- SrPbGeO5 in C2/c, #15: HSE06 computed smallest direct gap 3.10 eV
- Ba5Bi3O in I4/mcm: HSE06 computed smallest direct gap 0.45 eV
- Ho(SH)S in P2_1/m, #11: HSE06 (remark: 4f levels left out) computed smallest direct gap 3.01 eV, computed electronic band gap E_g with SOC included 2.97 eV
- Dy2O2(CO3) in Cmcm: HSE06 (remark: 4f levels left out) computed smallest direct gap 6.01 eV, computed electronic band gap E_g with SOC included 5.99 eV
- RaW3O10 in P2_1/c, #14: r2SCANh computed smallest direct gap 4.17 eV, computed electronic band gap E_g with SOC included 4.11 eV, density 7.71 g/cm³, signed distance to the hull of all other phases (positive above) 6 meV atom⁻¹
- RaMnPF in P4/nmm, #129: HSE06 computed smallest direct gap 2.01 eV
- Ag2GaBO4 in Pc: HSE06 computed smallest direct gap 2.38 eV
- Ba3WN4 in Pbca: HSE06 computed smallest direct gap 2.93 eV
- SrCoRuO5 in C2/c, #15: HSE06 computed smallest direct gap 1.95 eV
- beta-gallium oxyhydroxide: HSE06 computed smallest direct gap 5.16 eV, computed electronic band gap E_g with SOC included 5.15 eV [observed: GaO(OH) (α, orthorhombic, Pnma): optical gap = 5.27 eV (direct allowed, sol-gel film on quartz annealed at 300 C, UV-VIS absorption)]
- LiSi2P3 in Cc, #9: HSE06 computed smallest direct gap 1.54 eV
- Sr3IrO6 in P2_1/c, #14: HSE06 computed smallest direct gap 2.09 eV, computed electronic band gap E_g with SOC included 1.84 eV
- Ga4SnSb2Te in I-42m, #121: r2SCAN+rVV10 computed smallest direct gap 0.42 eV
- silicon disulfide in P2_1/c, #14: HSE06 computed smallest direct gap 4.12 eV
- La2ZnO4 in Pnma: HSE06 computed smallest direct gap 4.40 eV
- LaSbS3 in P2_1/c, #14: HSE06 computed smallest direct gap 2.51 eV
- silver tetrachloroaluminate in I-4, #82: HSE06 computed smallest direct gap 5.33 eV, computed electronic band gap E_g with SOC included 5.14 eV
- alpha-zinc pyrovanadate: HSE06 computed smallest direct gap 4.16 eV
- YInS3 in Cmc2_1, #36: HSE06+D3 computed smallest direct gap 2.83 eV, density 4.02 g/cm³, signed distance to the hull of all other phases (positive above) 82 meV atom⁻¹
- InV2O5 in C2/c: HSE06 computed smallest direct gap 1.17 eV
- AgGaTeSe in Cc, #9: HSE06 computed smallest direct gap 1.25 eV
- La2PtO4 in I4/mmm: HSE06 computed smallest direct gap 2.29 eV
- Cu2MgGeTe4 in I-42m, #121: HSE06 computed smallest direct gap 0.92 eV, computed electronic band gap E_g with SOC included 0.66 eV
- rhombohedral perovskite BiAlO3: r2SCAN0 computed smallest direct gap 5.30 eV, density 8.58 g/cm³, signed distance to the hull of all other phases (positive above) 62 meV atom⁻¹ [observed: density = 8.201 g/cm³ (perovskite, from unit-cell volume)]